Simulation summary

formula	space group	system	functional	remark	result
monoclinic H<sub>6</sub>AlO<sub>4</sub>I	C2/c	Si incorporated on the Al sublattice (Si<sub>Al</sub>), substituted fraction x = 1/4	r²SCAN+rVV10+SOC	-	calculated widest gap near the Fermi level 4.266 eV; calculated gap between filled and empty levels 0.000 eV
Ti3Al	P63/mmc	Sc substituting for Ti, 1 in 18	rVV10	doubtful: it includes the strain energy of another functional's geometry	substitution energy 0.44 eV
CaY2Au2CuIn3	Cm	Li substituting for Au, 1 in 6	hybrid DFT (HSE06)	-	substitution energy 1.52 eV
Zr3TaC2N2	R-3m	neutral Ta vacancy, 32-atom cell	r²SCAN-L	-	density of states within about 0.4 eV of the Fermi level 0.254 states/eV per atom
tetragonal GaIn<sub>2</sub>PSb<sub>2</sub>	I-4m2	-	DFT (PBEsol)	-	volume 29.4 Å³ per atom
tetragonal AlCo<sub>2</sub>Mn	P4/mmm	neutral Co-on-Al antisite defect (Co<sub>Al</sub>), vs. pure elements, 32 atoms/cell	hybrid DFT (HSE06)	doubtful: it includes the strain energy of another functional's geometry	formation energy -1.26 eV
(10-10)-oriented trigonal ZrMgSb<sub>2</sub> surface	P-3m1	14.1 Å thick film	DFT (r2SCAN)	-	surface energy 0.80 J/m²
(110)-oriented orthorhombic NbK<sub>3</sub>Se<sub>2</sub>Te<sub>2</sub> surface	Fmm2	20.2 Å thick film	DFT (r2SCAN)	-	ionization potential 5.38 eV